Within HSE06 on r2SCAN geometries, an O atom (of a hydroxyl; neighbours In at 2.12 Å (which has 5 O), Zn at 2.19 Å (5 O), In at 2.32 Å (5 O); H at 0.967 Å; 0.97 Å from the defect) at interstitial H (charge -1; as a hydroxyl; nearest metals Zn at 2.4 Å, In at 2.7 Å, Zn at 2.8 Å, In at 2.9 Å and In at 2.9 Å) in amorphous InGaZnO4 of low density (5.24 g/cm³) (remark: such values missed their lab check; a learned potential made the glass; it may ionize in a larger cell; metals trap two of the electrons, and in HSE06 such forms are almost never as stable as charge +1) is found to have a quadrupole coupling C_Q of ¹⁷O of -6.63 MHz and a field-gradient asymmetry η of 0.64.

An O atom (bonded to 1 In, 1 Ga and 2 Zn at 1.84 to 2.38 Å) (the lower in coupling of 2 such) in a-In–Ga–Zn–O with cation ratio In:Ga:Zn = 1:1:4 (quenched sample no. 2, free of defects) was studied in r2SCAN with semicore states (remark: such values missed their lab check; a learned potential made the glass), where its quadrupole coupling C_Q of ¹⁷O equals 1.67 MHz.

An O atom (bonded to 1 In, 1 Ga and 2 Zn; 3.99 Å from the defect) at interstitial H (charge +1; as a hydroxyl; nearest metals Zn at 2.4 Å, Zn at 2.5 Å, Zn at 2.7 Å, Ga at 2.9 Å and In at 2.9 Å) in a-In–Ga–Zn–O with cation ratio In:Ga:Zn = 1:3:6 was studied in LAK on r2SCAN geometries (remark: such values missed their lab check; a learned potential made the glass), where its quadrupole coupling C_Q of ¹⁷O equals -3.02 MHz.

Within HSE06 on r2SCAN geometries, an O atom (bonded to 2 In and 1 Ga; 3.73 Å from the defect) at interstitial H (charge -1; as a hydroxyl; nearest metals Ga at 2.5 Å, In at 2.6 Å, In at 2.8 Å, In at 2.9 Å and In at 3.0 Å) in amorphous In-Ga oxide (In:Ga = 1:1) (remark: such values missed their lab check; a learned potential made the glass; metals trap two of the electrons, and in HSE06 such forms are almost never as stable as charge +1; includes a lasting rearrangement of the glass) is found to have a quadrupole coupling C_Q of ¹⁷O of 5.40 MHz.

Within r2SCAN with semicore states, an O atom (bonded to 2 In, 1 Ga and 1 Zn at 1.91 to 2.26 Å) in a-In–Ga–Zn–O with cation ratio In:Ga:Zn = 2:1:1 (quenched sample no. 5, free of defects) (remark: such values missed their lab check; a learned potential made the glass; the sign means little, as η is near 1) is found to have a quadrupole coupling C_Q of ¹⁷O of -2.29 MHz.

An O atom (bonded to 1 In, 1 Ga and 2 Zn at 1.85 to 2.33 Å) in a-In–Ga–Zn–O with cation ratio In:Ga:Zn = 5:1:6 (quenched sample no. 3, free of defects) was studied in r2SCAN with semicore states (remark: such values missed their lab check; a learned potential made the glass), where its quadrupole coupling C_Q of ¹⁷O equals -2.24 MHz.

Within HSE06 on r2SCAN geometries, an O atom (bonded to 1 In and 2 Zn; to 1 In and 4 Zn without the defect; 3.76 Å from the defect) at interstitial H (charge +1; as a hydroxyl; nearest metals Zn at 2.3 Å, Zn at 2.4 Å, Zn at 2.4 Å, Zn at 2.6 Å and Zn at 2.6 Å) in amorphous In-Zn oxide (In:Zn = 1:3) (remark: such values missed their lab check; a learned potential made the glass) is found to have a quadrupole coupling C_Q of ¹⁷O of 3.36 MHz.

An O atom (bonded to 3 Ga; 3.18 Å from the defect) at an O vacancy (charge 0; the missing O was bonded to 3 Ga; nearest metals Ga at 1.4 Å, Ga at 1.6 Å, Ga at 2.1 Å, Ga at 2.8 Å and Ga at 3.4 Å) in amorphous In-Ga-Zn oxide (In:Ga:Zn = 1:4:1) was studied in LAK on r2SCAN geometries (remark: such values missed their lab check; a learned potential made the glass), where its quadrupole coupling C_Q of ¹⁷O equals 5.09 MHz.

An O atom (bonded to 2 In and 2 Ga; 3.69 Å from the defect) at an O vacancy (charge 0; the missing O was bonded to 1 In, 1 Ga and 1 Zn; nearest metals Zn at 1.7 Å, In at 1.8 Å, Ga at 2.4 Å, Zn at 2.9 Å and In at 3.2 Å) in amorphous In-Ga-Zn oxide (In:Ga:Zn = 2:1:2) was studied in r2SCAN (remark: such values missed their lab check; a learned potential made the glass; the sign means little, as η is near 1), where its quadrupole coupling C_Q of ¹⁷O equals -2.52 MHz and its field-gradient asymmetry η equals 0.93.